{"compound": "monoclinic erbium niobate", "system": "p-type transport", "method": "hybrid DFT (HSE06)", "Seebeck coefficient (1e+18 cm⁻³ doping, 300 K) [uV/K]": 617, "Seebeck coefficient (1e+19 cm⁻³ doping, 300 K) [uV/K]": 419, "Seebeck coefficient (1e+20 cm⁻³ doping, 300 K) [uV/K]": 230, "Seebeck coefficient (1e+21 cm⁻³ doping, 300 K) [uV/K]": 96}
{"compound": "cubic Sn₂Ag₃Ge₃P₆", "space_group": "I-43m", "method": "DFT (r2SCAN)", "enthalpy of formation [eV atom⁻¹]": -0.07}